SiMe3Cl adsorbed on GaN(10-10), with one OH on each top Ga and one H on each top N (coverage 1.01 per nm², reacted: split into SiC3H10O (with OH from the surface, unbound) and Cl (on Ga), 1 Si-Cl bond opened) was studied in RPBE-D3//r²SCAN+rVV10 (remark: not checked against measurements; other products may be lower), where its reactive chemisorption energy, gas-phase reference (negative = exothermic) equals -1.13 eV.
Within ωB97M-V//r²SCAN+rVV10, ZrCp(NMe2)3 adsorbed on hydroxylated monoclinic HfO2(001), with 7.6 bridging OH per nm² (coverage 0.95 per nm², reacted: ZrC11H24N3 (with H from the surface, on Hf and O), 3 Zr-C bonds opened) (remark: not checked against measurements; other products may be lower) is found to have a reactive chemisorption energy, gas-phase reference (negative = exothermic) of -2.14 eV.